Simulation summary

Crystal & Symmetry & System & Theory & Remark & Result \\
\hline
IrRh$_{9}$Co$_{2}$ & No. 123 & - & DFT-r2SCAN & - & quadrupole coupling size (Ir) 38.9 MHz; highest NQR line (Ir) 19.4 MHz \\
amorphous Si0.6Zn0.4O1.6 on monolayer WSe2 & - & - & r²SCAN with hybrid band edges & a learned potential made the glass; this method failed its lab check & electron barrier 1.449 eV \\
FeN2Se2 & C2/m & - & r²SCAN + spin-orbit coupling & - & magnetic anisotropy field 4.6 T; bound on the energy product 9 kJ/m³ \\
Ir$_{2}$RhFe & No. 123 & 193Ir nuclear gamma resonance (NGR) spectrum & DFT-r2SCAN & - & quadrupole splitting (Ir) 0.76 mm/s; field gradient Vzz (Ir) 4.95 ×10²¹ V/m²; field gradient's asymmetry (Ir) 0.00 \\
OsZrNa$_{2}$O$_{6}$ & No. 225 & 189Os nuclear gamma resonance (NGR) spectrum & DFT-r2SCAN & - & quadrupole coupling (Os) -0.72 mm/s \\
ZnMg$_{2}$O$_{3}$ & No. 9 & - & DFT-r2SCAN & - & rms displacement at 298 K (Mg, a) 0.078 Å; rms displacement at 298 K (Mg, b) 0.077 Å; rms displacement at 298 K (Mg, c) 0.077 Å; rms displacement at 298 K (Zn, a) 0.080 Å; rms displacement at 298 K (Zn, b) 0.080 Å; rms displacement at 298 K (Zn, c) 0.082 Å \\
Cd$_{2}$TeS & No. 160 & - & r²SCAN+rVV10 & - & rms displacement along one axis at 0 K (Cd) 0.049 Å; rms displacement along one axis at 0 K (Te) 0.044 Å; rms displacement along one axis at 0 K (S) 0.055 Å \\
BeCd$_{4}$Te$_{5}$ & No. 82 & - & r²SCAN+rVV10 & - & rms displacement at 298 K (Cd, c) 0.144 Å; rms displacement at 298 K (Cd, perpendicular to c) 0.145 Å; rms displacement at 298 K (Be, c) 0.125 Å; rms displacement at 298 K (Be, perpendicular to c) 0.124 Å; rms displacement at 298 K (Te, c) 0.120 Å; rms displacement at 298 K (Te, perpendicular to c) 0.121 Å \\
FeMnCaP$_{2}$ & No. 119 & - & r²SCAN + spin-orbit coupling & - & orbital moments (spins along c, Mn) 0.010 μB; orbital moments (spins along c, Fe) 0.055 μB; orbital moments (spins along a, Mn) 0.013 μB; orbital moments (spins along a, Fe) 0.062 μB \\
CmNi$_{2}$Pt$_{3}$ & No. 191 & - & DFT-r2SCAN & - & field gradient Vzz (Pt) -23.9 ×10²¹ V/m²; field gradient's asymmetry (Pt) 0.35 \\
TaAlO$_{4}$ & No. 109 & Ta-on-Al antisite defect (TaAl) & r²SCAN with HSE06 band edges & - & transition level below conduction band (0/-1) 0.36 eV \\
MnCrZr & No. 74 & - & r²SCAN + spin-orbit coupling & - & magnetic anisotropy constant 0.61 MJ/m³; magnetic anisotropy energy 0.095 meV per magnetic atom \\
PtCo$_{3}$ & No. 59 & - & r²SCAN + spin-orbit coupling & - & orbital moments (spins along b, Pt) 0.100 μB \\
Al$_{0.8}$Hf$_{0.2}$O$_{1.6}$/4H-SiC insulator-semiconductor interface & - & - & DFT-r2SCAN & a learned potential made the glass & insulator density 4.668 g/cm³; insulator's optical permittivity 3.088 \\
1T-PtS$_{2}$ & - & Br-for-S substitution (BrS) & DFT-HSE06 & - & transition level above valence band (+1/0) 0.74 eV; transition level below conduction band (+1/0) 0.48 eV \\
Ir$_{4}$LaB$_{4}$ & No. 86 & - & DFT-r2SCAN & - & quadrupole coupling size (Ir) 242 MHz; highest NQR line (Ir) 128 MHz \\